crystal, case, theory, remark, segregation energy from substitutional solution in bulk rhodium (negative when the solute is bound) [eV]
fcc Rh Σ9 (114)[1-10] symmetrical tilt grain boundary with Mn impurity, "substituting for Rh in the grain-boundary plane, one solute per 1.23 nm² of GB area", DFT-r2SCAN, this method missed its lab check, -0.13